DFT results

We ran DFT-PBEsol on WNi in P4/mmm, tetragonal and found that its volume is 13.0 Å3/atom.
We ran optB88-vdW on PdF₄ in Fdd2, orthorhombic (+2.4% biaxial strain in the (001) plane) and found that its computed VBM–CBM gap is 0.80 eV.
When Mn₆N in P3̄1m, trigonal (+0.8% biaxial strain in the (0001) plane) is calculated with SevenNet-l3i5 (machine-learned potential), the volume is 10.6 Å3/atom.
When Mg₂SO in Cmmm, orthorhombic is calculated with DFT (LDA), the volume is 16.8 Å3/atom.
When MgSiO3 post-perovskite in Cmcm is calculated with DFT-r2SCAN, the largest Mg–ligand distance in the first coordination shell is 2.282 Å.
We ran DFT-r2SCAN on K₂CaIBr₃ in Cm, monoclinic (+1% uniaxial strain along [010]) and found that its largest I–ligand distance in the first coordination shell is 3.108 Å and its average strain perpendicular to the loading direction is -0.304 %.
When Nb₂AuC in R3̄m, rhombohedral is calculated with GAM, the electronic density of states near the Fermi level (within about 0.2 eV) is 0.463 states/eV per atom and the average Fermi velocity is 4.765 10⁵ m/s.
When ScIrRhGa in I4̄m2, tetragonal is calculated with DFT-PBEsol, the electronic density of states near the Fermi level (within about 0.4 eV) is 0.243 states/eV per atom.